| Formula | Space group | Functional | Remark | Magnetic moment per atom [μB/atom] |
|---|---|---|---|---|
| Ru7B3 | P63mc | LDA | - | 0.00 |
| Pb2Bi2Se5 | Pnma | r²SCAN+rVV10 | - | 0.00 |
| Mg5Au4Ge | P4/mmm | r2SCAN | - | 0.00 |
| Sr7Cu8CoO16 | Cm | r²SCAN+U | the magnetic order is undecided | 0.09 |
| Ag7Al3 | C2/m | r2SCAN | - | 0.00 |
| Cs16BrF15 | Fm-3m | r2SCAN | - | 0.00 |
| rutile SnO2 | - | B3LYP | - | 0.00 |
| BiSc3O6 | R-3 | r2SCAN | - | 0.00 |